r2SCAN gives a neutral missing Ge atom (v_Ge) (site 1 of 3) in tetragonal Sr2MgPd3Ge4 in P-4m2, #115 (30-atom cell) a mean outward shift of the defect site's first shell of neighbours of -0.013 Å and a largest shift of a host atom of 0.073 Å.
HSE06 gives tetragonal EuAgSeF in P4/nmm, #129 a net magnetic moment of 1.8 μB/atom.